Simulation summary

LiMoF4 (P21/c) was studied in r2SCAN+U, where its max. atomic-sphere spin moment ms equals 1.71 μ_B, its average spin splitting in the highest 1 eV of occupied states equals 0.017 eV, its average spin splitting in the lowest 1 eV of unoccupied states equals 0.047 eV and its energy of the most stable non-altermagnetic spin configuration with respect to the most stable altermagnetic one equals 0.1 meV per magnetic atom.

rhombohedral Y₂CrFe (R3m) was studied in DFT (r2SCAN), where its max. atomic-sphere spin moment ms equals 2.60 μ_B.

triclinic Ba₄Pu₃MoO₁₂ (P1̄) was studied in r2SCAN+U, where its max. atomic-sphere spin moment ms equals 3.51 μ_B.

monoclinic K₃Ce₂ThSe₆ (C2/m) was studied in r2SCAN+rVV10, where its max. atomic-sphere spin moment ms equals 1.15 μ_B.